Q: What does r2SCAN+D3(BJ) give for monoclinic thionyl dichloride (SOCl2) (space group P2_1/m)?
A: The theoretical smallest valence-to-conduction band gap at the same k-point is 3.880 eV.